First-principles data

Ta2MnVPt4 (Cmmm) by HSE06 → calculated band gap E<sub>g</sub> 0.0 eV
Ga<sub>2</sub>TeS (P6<sub>3</sub>mc), external pressure of 2 GPa by DD-r2SCANH → calculated band gap E<sub>g</sub> 1.6 eV
MgCd<sub>2</sub>WO<sub>6</sub> (R3) by GW (G₀W₀@HSE06) (remark: doubtful: differences from other cells or methods may come from unequal k-meshes, smearings or other settings) → calculated band gap E<sub>g</sub> 4.3 eV
Mg<sub>3</sub>Zn<sub>3</sub>S<sub>2</sub>Te<sub>3</sub>Se (Cm), +1% uniaxial deformation along [010] by PBEsol → calculated band gap E<sub>g</sub> 1.5 eV
zinc-blende InP (F-43m), -1.5% biaxial strain in the (110) plane by r2SCAN → calculated band gap E<sub>g</sub> 1.1 eV; vs experimental value: unstrained InP (F-43m): band gap = 1.35 eV (300 K)
BaLa2SnO6 (R3) by WC → calculated band gap E<sub>g</sub> 3.2 eV
ZrIrPdAl (F-43m) by HSE06 → calculated band gap E<sub>g</sub> 0.0 eV
Al<sub>2</sub>At<sub>3</sub> (I4<sub>1</sub>/amd), keeping the Tl<sub>2</sub>At<sub>3</sub> lattice by PBEsol → calculated band gap E<sub>g</sub> 0.0 eV